[PBE] SrCuOS (Pmmm), on the lattice of CaCuOS (remark: doubtful): density of states within about 0.2 eV of the Fermi level = 0.265 states/eV per atom
[PBE] TiVC2 (Pmmm): density of states within about 0.2 eV of the Fermi level = 0.584 states/eV per atom, mean Fermi velocity = 3.896 10⁵ m/s
[r2SCAN+rVV10] TiMg (#187): density of states within about 0.2 eV of the Fermi level = 1.052 states/eV per atom, mean Fermi velocity = 2.723 10⁵ m/s
[PBE] SiC (#8): density of states within about 0.2 eV of the Fermi level = 0.166 states/eV per atom